Crystal  Symmetry  Case  Theory  Remark  Result
pristine monoclinic ZrO2(-111)  -  C atom (in C9H21O3Ti; bonded to H, O and 2 C; one of 3 alike) of reacted Ti(OiPr)4 (split into C9H21O3Ti (on O and Zr) and C3H7O (on Zr)), coverage 0.56 per nm²  r2SCAN on r2SCAN+rVV10 geometries  other products may be lower  ground-state q_Bader(C) 0.50 e; q_Bader(C) with the core hole (hole charge included) -0.57 e; adsorbate's uptake of Bader electrons in response to core ionisation (overstates the charge transfer) 0.19; spread of the C 1s initial-state shifts across like atoms (highest minus lowest) 0.10 eV
aqueous half-reaction [TiOCl2(OH)(H2O)2]⁻ + H⁺ + e⁻ → [TiCl2(OH)2(H2O)2]⁻  -  -  ωB97M-V/SMD//B3LYP-D4 with 12 explicit outer waters  the method's mean absolute error on like measurements is 0.19 V  standard electrode potential vs SHE 0.02 V
fluorinated (110) surface of rutile SnO2 bearing 9.3 F atoms per nm²  -  ligand transfer F* + TiCl4 → Cl* + TiFCl3, which hands Cl to a top Sn atom (originally bonded to 5 O and 1 F), 1.29 nm² cell  RPBE//r2SCAN+rVV10  r2SCAN+rVV10 missed its lab check on barriers; a higher saddle may lie on the way; a more strongly bound state lies off this path; sensitive to the slab's thickness  overall energy barrier, desorption included (largest energy rise from any state to any later state) 1.19 eV
monoclinic HfO2  P21/c, No. 14  indium-copper pair (In_{Hf}–Cu_{i}), charge +1, spin 1/2, about C1 symmetry, nucleus: O with 1 Cu at 1.90 Å, 2 Hf at 2.09 to 2.17 Å and 1 In at 2.25 Å, 1.9 Å from the atom with the most spin  r2SCAN on HSE06 geometries  -  C_Q(¹⁷O) -3.38 MHz; spin density integrated over the atom's Voronoi cell 0.106 electrons
gaseous SiClI(CH3)2  -  -  ωB97X-D3(BJ)  -  molecular dipole moment 2.46 D
amorphous phase of In-Ga-Zn-O with 1:3:2 cation stoichiometry  -  O atom (bonded to 1 In, 1 Ga and 2 Zn; 3.44 Å from the defect) at an O vacancy (charge 0; the missing O was bonded to 1 In and 2 Zn; nearest metals Zn at 1.8 Å, In at 1.8 Å, Zn at 1.8 Å, In at 3.4 Å and In at 3.4 Å)  HSE06 on r2SCAN geometries  such values missed their lab check; a learned potential made the glass  ¹⁷O NMR quadrupolar coupling parameter C_Q 2.64 MHz
a single Ir adatom on Ir(111) with Ge in a quarter of its top layer  -  -  transition-state theory on RPBE with r2SCAN+rVV10's prefactor  not checked against measurements; the adatom is metastable, as it's lower once it enters or rearranges the surface; the adatom is partly embedded, or the surface buckles under it; the added element's arrangement is assumed  hopping rate per path in the easiest direction at 25 °C 52000 s⁻¹; hopping rate per path in the easiest direction at 100 °C 2e+06 s⁻¹
surface reaction MoCl4_ads → MoCl3_ads + Cl_ads on Mo(321) with 12.6 × 10¹⁴ cm⁻² of preadsorbed NH  -  1.11 nm² cell  harmonic transition-state theory on RPBE//rev-vdW-DF2  any barrier to entering the layer is left out; may be too fast, as any rise to the separated fragments isn't counted  log10 of the reactive uptake coefficient at 300 °C, excluding site blocking by the layer 0.0
the reaction MoH2(cyclo[CCHCHCHCH])(Cp)* → MoH2(Cp)* + cyclo[CCHCHCHCH]* on Si-terminated Mo5Si3(110)  -  -  r2SCAN+rVV10//rev-vdW-DF2  the same calculation in rev-vdW-DF2 missed its lab check  reaction barrier measured from the adsorbed reactant 0.40 eV
SiO2(101) (α-cristobalite, single SiOH: 4.9 nm⁻²)  -  C atom (in C13H17O4Zr; bonded to H, 2 C and Zr; C-C 1.41 to 1.42 Å, C-Zr 2.52 Å; one of 4 alike) of the adsorbed product of the step O-Zr(MeCp)2(OMe)* + O3 → O-Zr(MeCp)(OMe)(MeCpO3)* (earlier: Zr(MeCp)2Me(OMe) binds at O-H and loses Me as CH4), coverage 0.61 per nm²  r2SCAN on r2SCAN+rVV10 geometries  the product may have lower forms  ground-state q_Bader(C) -0.23 e; q_Bader(C) with the core hole (hole charge included) -1.26 e; adsorbate's uptake of Bader electrons in response to core ionisation (overstates the charge transfer) 0.11; spread of the C 1s initial-state shifts across like atoms (highest minus lowest) 0.29 eV
reaction RhO(Cp)* → RhO* + (Cp)* on Rh(100)  -  -  optB88-vdW//rev-vdW-DF2  this method puts whole depositions too far uphill; a bond is so stretched that an adsorbate may be little more than its pieces  reaction energy with each species adsorbed separately -0.28 eV
distorted form of the adsorbate-free c-TaN(100) surface  -  Cl atom (bonded to Ta of the surface) of reacted InCl3 (split into Cl2In (on Ta) and Cl (on Ta)), coverage 0.65 per nm²  r2SCAN on r2SCAN+rVV10 geometries  the thin slab distorts; the surface is metastable, as it has a lower form; other products may be lower  ground-state q_Bader(Cl) -0.65 e; q_Bader(Cl) with the core hole (hole charge included) 0.00 e; adsorbate's uptake of Bader electrons in response to core ionisation (overstates the charge transfer) 0.51
bond scission of adsorbed CCHCHC(O)CCHCHC that gives CCHCHCCCHCHC* and O* on platinum (111)  -  -  harmonic transition-state theory on r2SCAN+rVV10//rev-vdW-DF2  the same calculation in rev-vdW-DF2 missed its lab check on barriers  log10 k_f(200 °C) in s⁻¹ -3.6; log10 k_f(300 °C) in s⁻¹ -0.6; log10 k_f(400 °C) in s⁻¹ 1.4; log10 k_b (s⁻¹ per site, unit coverages) at 300 °C 2.4
4H-SiC  -  gallium-oxygen pair (Ga_{Si}–O_{i}), 4H polytype, charge 0, Cs symmetry, local vibrational mode: the highest of 2, mainly a stretch of C-O  HSE06 at r2SCAN's lattice  -  harmonic wavenumber 1328 cm-1
chlorinated alpha-Al2O3 (0001) with 5.1 terminal Cl per nm² plus 5.1 bridging OH per nm²  -  adsorbed product of the step O-H* + Hf(NEtMe)4 → O-Hf(NEtMe)3* + HNEtMe, coverage 0.73 per nm²  r2SCAN on r2SCAN+rVV10 geometries  the product may have lower forms  change in the vacuum energy level from the adsorbate-free to the adsorbate-covered surface -1.83 eV
O_i point defect near the interface of a-Al2O3 on a-InGa3Zn2O8  -  6.9 Å into the amorphous InGa3Zn2O8 from interface 2, bonded to 2 O at charge +2, bonded to 1 Ga + 2 In at charge -2  HSE06 hybrid DFT  one site in one model; this method missed its lab check  U_eff (q = +1) 0.36 eV